r2SCAN+rVV10 predicts that hydroxylated α-Al2O3(0001), with 15.3 bridging OH per nm², after replacing 15.3 OH per nm² by F (1.37 nm² cell) has a number of back bonds broken in the simulation cell of 0.0.
r2SCAN+rVV10 predicts that O-covered Cu(100) at a coverage of 15.8 O atoms/nm², starting from the clean surface (cell area 1.01 nm²) (remark: a rebuilt layer, which a real surface needn't reach; r2SCAN+rVV10's magnetism here may be an artefact) has a number of back bonds broken in the simulation cell of 48.